Within optB88-vdW//r2SCAN+rVV10, HfI4 adsorbed on a full inhibitor layer of acetic acid (bound by AcOH → C2H3O2* + ½ H2; 7.6 per nm²) on bare Ru(0001) (1.57 nm² cell) (remark: not checked against measurements) is found to have a molecular E_ads, negative for exothermic adsorption of -0.62 eV.

an isolated neutral Tc–Bi atom pair (lowest electronic state found, spin-unrestricted) was studied in scalar-relativistic r2SCAN (remark: spin-contaminated, so the true ground state's may differ), where its number of excess majority-spin electrons at a distance of 0.5 Å equals 0.00, its number of excess majority-spin electrons at a distance of 2 Å equals 2, its number of excess majority-spin electrons at a distance of 2.2 Å equals 4 and its number of excess majority-spin electrons at a distance of 2.4 Å equals 4.

Within LAK on r2SCAN geometries, an In atom (bonded to 6 O at 2.08 to 2.50 Å) in amorphous In-Ga oxide (In:Ga = 2:1) (defect-free, quenched sample 2) (remark: such values missed their lab check, which had only other elements; a learned potential made the glass) is found to have a C_Q (e²qQ/h) of ¹¹⁵In of 234 MHz.

Within transition-state theory on optB88-vdW//r2SCAN+rVV10, the reaction O-H* + RuO4 → O-RuO3(OH)* on hydroxylated m-ZrO₂(-111), bridging OH coverage 4.5 nm⁻² (1.33 nm² cell, gas at 10 Pa) (remark: r2SCAN+rVV10 missed its lab check on sticking probabilities; other bonds change too) is found to have a log10 of the reverse rate constant in s⁻¹ at 250 °C of 6.0.

the splitting of surface-bound CH₂NCH₂ into surface-bound CH₂NCH and one hydrogen adatom on the molybdenum/silicon-terminated (110) face of tetragonal MoSi₂ was studied in rev-vdW-DF2, where its stretched C-H bond length in the TS geometry (bond breaking) equals 1.73 angstrom, its absolute value of the transition-state imaginary frequency, frozen slab equals 846 1/cm, its net adsorbate charge at the transition state from Bader analysis equals -1.82 e and its zero-point energy contribution to the forward activation barrier equals -0.14 eV.

a free-standing (100) slab of monoclinic (P21/c) Hf₀.₅Zr₀.₅O₂ with 8 cation layers (Hf and Zr in alternate planes, bare) was studied in HSE06 on r2SCAN+rVV10 geometries (remark: not checked against measurements), where its surface energy (mean of both faces) equals 1.7 J m-2, its energy measured from that of the bulk P21/c monoclinic structure equals 366.9 meV per cation and its absolute vacuum-level difference between the two surfaces equals 0.00 eV.

the reaction Co(CH3NC(CH2)NCH3)(Me-amd)* → Co(Me-amd)* + CH3NC(CH2)NCH3* on Si-terminated CoSi2(111) (Me-amd: N,N'-dimethylacetamidinate) was studied in harmonic transition-state theory on optB88-vdW//rev-vdW-DF2 (remark: the same calculation in rev-vdW-DF2 missed its lab check on barriers; the barrier may be too low, as DFT didn't follow the whole path), where its log10 of the forward rate coefficient in s⁻¹ at 200 °C equals 4.0, its log10 of the forward rate coefficient in s⁻¹ at 300 °C equals 5.9, its log10 of the forward rate coefficient in s⁻¹ at 400 °C equals 7.2 and its log₁₀(k_−1/s⁻¹), reverse step, per site with θ = 1 for each reacting adsorbate, T = 300 °C equals 0.2.

gaseous [TaBr5]2 was studied in PBE0-D3(BJ), where its shortest Ta–Br bond distance between the central atom and a ligand equals 2.415 angstrom, its r_max(Ta–Br), central atom to ligand equals 2.706 angstrom, its intrinsic atomic orbital (IAO) charge of the central Ta atom equals 1.06 e, its QTAIM charge on the central Ta equals 2.37 e and its interatomic distance between the two central atoms equals 4.169 angstrom.

the gas-phase dissociative ionization e⁻ + SnMeI → SnI + CH3⁺ + 2 e⁻ was studied in PBE0-D3(BJ)//ωB97X-D3(BJ) (remark: not checked against measurements), where its thermochemical onset at 0 K equals 12.23 eV.

Within a collision-limit estimate on CCSD(T)//PBE0-D3(BJ), the gas-phase reaction ScCl2(OSiMe3) → ScCl2 + OSiMe3 (remark: not checked against measurements) is found to have an upper-bound log10 k(p→∞) at 200 °C, with k in s⁻¹ of -45.2, an upper-bound log10 k(p→∞) at 300 °C, with k in s⁻¹ of -34.0 and an upper-bound log10 k(p→∞) at 400 °C, with k in s⁻¹ of -26.1.

Within HSE06 ΔSCF, an O atom (bonded to 3 Al at 1.76 to 1.86 Å; 2.9 Å from the defect's centre; 1.3 Å into the amorphous Al2O3 from the interface at the N face (000-1) of Al0.25Ga0.75N) at an O vacancy (charge 0; 3.9 Å into the amorphous Al2O3 from the interface at the N face (000-1) of Al0.25Ga0.75N) in a stack of Al₂O₃/Al₀.₂₅Ga₀.₇₅N(0001) interface (remark: atoms' shifts narrowly missed their lab check; one small model of the interface; the glass has partly ordered) is found to have a core-level shift (CLS) of O 1s from its mean binding energy inside the pristine (defect-free) amorphous Al₂O₃ of 0.24 eV.

nucleophilic cleavage of the Si–Cl bond in Si(SiH₃)₃–Cl (a cluster model for Si following a halogen etch) by the F⁻ anion in aqueous media (2 further explicit waters, etchant at 1 mol/L, associative path) was studied in ωB97M-V/C-PCM//B3LYP-D4 (remark: this method missed its lab check; no saddle was found, so a constrained structure stands in for it), where its free energy of the second transition state (Si–Cl bond breaking) relative to the isolated reactants at 25 °C equals -19.1 kJ/mol.